DFT-LDA run on CaO4Ti2 (space group No. 63), Se incorporated on the O sublattice (next to 2 Ca and 3 Ti), 1 out of 24 finished: DOS within ~0.4 eV of EF = 0.446 states/eV per atom
SevenNet-0 (machine-learned potential) run on Fe4GaTi5 (space group No. 123) finished: single-crystal elastic constant C44 = 3.29 GPa, VRH Poisson's ratio = 0.453, polycrystalline P-wave velocity = 4.811 km/s, transverse elastic wave velocity in the polycrystal = 1.405 km/s, elastic Debye temperature θD = 199.7 K
r2SCAN+SOC run on Zr6AuGa (space group Pm-3), Zn substituting for Ga, 1 in 4 finished: substitution energy = 0.94 eV
r²SCAN run on Mg2Pt6B (space group P4/mmm), neutral Pt-on-Mg antisite, 36-atom cell, from the pure elements finished: ΔEf = 3.17 eV